{"compound": "Ge5Si5C2", "space_group": "Cm", "method": "PET-OMat-S (machine-learned potential)", "bulk modulus B [GPa]": 88}
{"compound": "silver tin antimonide (AgSnSb)", "space_group": "F-43m, no. 216", "method": "PBEsol", "bulk modulus B [GPa]": 68}
{"compound": "Y2Si2O7", "space_group": "Fd-3m, no. 227", "observed": "Y2Si2O7 (γ, P21/c): bulk modulus = 112 GPa (ceramic)", "method": "MACE-MPA-0 (machine-learned potential)", "bulk modulus B [GPa]": 224}
{"compound": "Cr3W3Ge2", "space_group": "R32", "method": "MACE-MPA-0 (machine-learned potential)", "bulk modulus B [GPa]": 262}
{"compound": "Tl8Al", "space_group": "I4/mmm", "system": "on the lattice of In8Al", "method": "r2SCAN", "bulk modulus B [GPa]": 63}
{"compound": "Pb2In8AsP3", "space_group": "Pm, no. 6", "method": "PET-MAD-S 1.6 (machine-learned potential)", "bulk modulus B [GPa]": 48}
{"compound": "Ti2CrPt", "space_group": "Ama2", "method": "MACE-MPA-0 (machine-learned potential)", "remark": "not the ground state", "bulk modulus B [GPa]": 162}
{"compound": "Al4Cu4Se7S", "space_group": "Imm2, no. 44", "method": "PET-MAD-S 1.6 (machine-learned potential)", "bulk modulus B [GPa]": 69}
{"compound": "SnPtS4", "space_group": "C2/m", "system": "on the lattice of SnPtSe4", "method": "r²SCAN+rVV10", "bulk modulus B [GPa]": 19}
{"compound": "intermetallic Sr4AuZn3", "space_group": "Pmm2, no. 25", "method": "PET-MAD-S 1.6 (machine-learned potential)", "bulk modulus B [GPa]": 30}
{"compound": "intermetallic NbRuFeIn", "space_group": "F-43m, no. 216", "method": "HSE12s", "bulk modulus B [GPa]": 215}
{"compound": "tin lead magnesium selenide (Sn4PbMgSe6)", "space_group": "C2/m, no. 12", "method": "MACE-MPA-0 (machine-learned potential)", "bulk modulus B [GPa]": 39}
{"compound": "K2InSbI6", "space_group": "R3", "method": "PET-OMAD-S (machine-learned potential)", "bulk modulus B [GPa]": 11}
{"compound": "In7PAs4Sb2", "space_group": "R3m, no. 160", "method": "BEEF-vdW", "bulk modulus B [GPa]": 42}
{"compound": "intermetallic Mg4TaAg5", "space_group": "P4/mmm, no. 123", "method": "PET-OMat-S (machine-learned potential)", "bulk modulus B [GPa]": 75}
{"compound": "lead tin beryllium telluride (Pb3Sn2BeTe6)", "space_group": "C2/m, no. 12", "method": "MACE-MPA-0 (machine-learned potential)", "bulk modulus B [GPa]": 24}
{"compound": "intermetallic BaIrGa6", "space_group": "P4/mmm, no. 123", "method": "SevenNet-0 (machine-learned potential)", "bulk modulus B [GPa]": 66}
{"compound": "intermetallic TaW2", "space_group": "P6_3/mmc, no. 194", "method": "HSE06", "bulk modulus B [GPa]": 276}
{"compound": "intermetallic Pt2NiAl3", "space_group": "P-4m2, no. 115", "method": "PET-OMat-S (machine-learned potential)", "bulk modulus B [GPa]": 134}
{"compound": "intermetallic Pd5Al3", "space_group": "Cmmm, no. 65", "method": "PET-MAD-S 1.6 (machine-learned potential)", "bulk modulus B [GPa]": 148}
{"compound": "ruthenium silicide (Ru11Si5)", "space_group": "Pm-3m, no. 221", "method": "r2SCAN", "remark": "doubtful: the cell is unstable against strain in DFT", "bulk modulus B [GPa]": 275}
{"compound": "HgZnSeTe", "space_group": "Pmm2", "system": "on the lattice of CdZnSeTe", "method": "PBEsol", "bulk modulus B [GPa]": 55}
{"compound": "Zr3B2", "space_group": "P4/mbm", "method": "PBEsol", "bulk modulus B [GPa]": 155}
{"compound": "intermetallic Ta5W4", "space_group": "P-3m1, no. 164", "method": "PET-OMat-S (machine-learned potential)", "bulk modulus B [GPa]": 228}